Calculations on chalcopyrite CuBSe2 (space group I-42d) with r²SCAN yield an atomic volume of 16.9 Å³ per atom.
Calculations on Pd3NdH4 (space group C2) with r2SCAN+rVV10 yield an atomic volume of 10.8 Å³ per atom.
Calculations on K8SrMgW4ReO24As (space group P1) (NSP calculation) with HSE06 yield an atomic volume of 19.3 Å³ per atom.
Calculations on Ni3FeGe3As (space group Pm) (double counting: fixed, bands: r2scan, kelvin: 600) with r2SCAN+DMFT at 600 K with a fixed double counting, paramagnetic yield a paramagnetic DMFT band gap of 0.0 eV, a correlation-induced mass enhancement calculated with DMFT of 1.41, a Sommerfeld coefficient γ per formula unit from DMFT of 10.9 mJ/(mol K²), a maximum persistent local magnetic moment along one axis in the paramagnetic state (DMFT) of 0.48 Bohr magnetons and a largest single-axis instantaneous local moment from dynamical mean-field theory of 1.76 Bohr magnetons.
Calculations on Cr8InCd3AsSe3S12 (space group Pm) with r²SCAN yield a bulk modulus K of 84 GPa.
Calculations on Hf2GeO6 (space group P-31c) with r²SCAN yield a calculated density of 8.58 g cm⁻³, a formation energy with respect to competing phases of 136 meV per atom and a cohesive energy of 6.76 eV atom⁻¹.
With HSEsol, we obtain for Rb5CsTe3 (space group Pnma) a theoretical direct band gap of 2.55 eV, a theoretical SOC-corrected band gap of 2.40 eV, a calculated density of 3.81 g cm⁻³ and a formation energy with respect to competing phases of 9 meV per atom.
Calculations on AlCd2CuSe4 (space group I-42m) with HSE06 yield a theoretical E_gap of 1.76 eV.
With r²SCAN, we obtain for SnAlAu2ThY (space group P-4m2) a bulk modulus K of 93 GPa.
Calculations on P2O2Te (space group Cmce) with r2SCAN+rVV10 yield a magnetic moment per atom of 0.00 μB per atom.
With r2SCAN+U, we obtain for NiNa6O4 (space group Cmc21) an atomic volume of 13.0 Å³ per atom.
Calculations on CuCr2As2 (space group P3m1) with r2SCAN+rVV10 yield an atomic volume of 16.8 Å³ per atom.
With r²SCAN, we obtain for CoNiSeS3 (space group P21) a modulus of elasticity in shear of 60 GPa and a Young's modulus E of 150 GPa.
Calculations on In12P10S3 (space group Cmc21) with r2SCAN+rVV10 yield an enthalpy of formation of -0.41 eV atom⁻¹.
Calculations on SmNaS2 (space group R-3m) with r²SCAN yield a bulk modulus K of 47 GPa.
With HSE06, we obtain for FeAgF5 (space group C2/m) an atomic volume of 14.8 Å³ per atom.